We ran r²SCAN+rVV10 on a rearranged form of bare monoclinic HfO2(001), after adsorbing 5.7 HCl per nm² (1.05 nm² cell) (remark: a rebuilt layer, which a real surface needn't reach) and found that its q_Cl from Bader charge analysis, averaged over added Cl with 2 Hf in the first coordination shell is -0.69 e and its d_Cl-Hf (avg.), added Cl bound to 2 Hf is 2.635 Å.

When the reaction Si3H8(g) + H* → SiH3* + Si2H6(g) (exchange with a surface group; the molecule's Si atom gives one of its own H atoms to the leaving group, and takes the surface's) at a surface Si atom on hydrogen-terminated Si(001)-2×1 surface (2.36 nm² cell) is calculated with r²SCAN+rVV10, the d(Si-Si) of the new bond, product is 2.34 Å and the length of the newly formed Si-H bond in the product is 1.49 Å.

We ran r²SCAN+rVV10 on nonpolar layered hexagonal Al0.67Sc0.33N with its layers held flat and titanium substituting for 2.08% of the cations and carbon for 2.08% of the anions (stress-free, one quasi-random Al31Sc16TiCN47 cell) and found that its ECN of N is 4.6, its mean interatomic distance from N to its bonded neighbors is 2.015 Å, its ECN of C is 4.6 and its mean interatomic distance from C to its bonded neighbors is 2.064 Å.

When a Zn atom (bonded to 4 O at 1.95 to 2.07 Å) in a-InGaZnO4 (cooling rate 3 K/ps) (defect-free, quenched sample 2) is calculated with r²SCAN with semicore states (remark: such values missed their lab check; a learned potential made the glass), the ⁶⁷Zn quadrupole coupling constant (C_Q) is -21.4 MHz.

We ran rev-vdW-DF2 on S in place of one Si atom in the top plane of the Si-terminated IrSi(011) surface (axes b < a < c) and found that its z(S) − z(top atoms of clean surface) is 0.29 Å, its shift of S from its lattice site is 0.29 Å, its distance between S and the closest Ir atom is 2.45 Å, its distance between S and the closest Si atom is 2.77 Å, its Bader charge of the sulfur atom is -0.33 e and its largest atomic displacement in the host lattice is 0.10 Å.

When bare GaSb(110) is calculated with r²SCAN+rVV10 (remark: a thin slab's edges, which may be those of its other face), the valence band edge energy on the absolute vacuum scale is -4.71 eV and the E_CBM (vs. vacuum) is -4.04 eV.

When the reaction [C2F3O2]* + MoO2Cl2 → Cl* + [C2F3O2]MoO2Cl at a full inhibitor layer of CF3COOH (bound by CF3COOH + NH2* → C2O2F3* + NH3; 3.4 per nm²) on amorphous Si3N4 with 4.3 NH2 and 4.3 NH per nm² (1.16 nm² cell, gas at 10 Pa) is calculated with transition-state theory on ωB97M-V//r²SCAN+rVV10 (remark: not checked against measurements; its edge-sharing tetrahedra may be unusually reactive; one patch of a glass that a learned potential made; the slab has a lower form; with estimated vibrations), the common logarithm of the net per-site reaction rate in s⁻¹ at 250 °C, competition from other reactions ignored is -12.9, the common logarithm of the net per-site reaction rate in s⁻¹ at 400 °C, competition from other reactions ignored is -10.2 and the common logarithm of the net per-site reaction rate in s⁻¹ at 550 °C, competition from other reactions ignored is -8.4.

We ran r²SCAN+rVV10 on a full inhibitor layer of acetylacetone (enol) (bound by Hacac → C5H7O2* + H*) on a-WO3 with 4.1 OH/nm² (W native oxide model) (1.46 nm² cell, 0.7 molecules per nm²) (remark: one more molecule would fit; one patch of a glass that a learned potential made; this layer may not form) and found that its slab HOMO energy vs. vacuum is -6.72 eV and its slab CBM vs. vacuum is -4.47 eV.